DFT results

| crystal | case | theory | remark | length of the Ru–H bond [angstrom] | shortest Ru–Ru bond [angstrom] | length of the longest ruthenium–ruthenium bond [angstrom] | r(Ru_surf–Al_ads) [angstrom] |
|---|---|---|---|---|---|---|---|
| Ru(0001) fully covered with fcc-site H | surface Ru atom (bonded to 2 H and 9 Ru, and to Al of the adsorbate; level with the adsorbate-free surface's top heavy atom; one of 2 alike) beside reacted AlMe2(OiPr) (split into C4H10AlO (on Ru) and CH4 (with H from the slab, with no bond to the surface)), coverage 0.99 per nm² | r2SCAN+rVV10 | other products may be lower | 1.81 | 2.61 | 2.71 | 2.58 |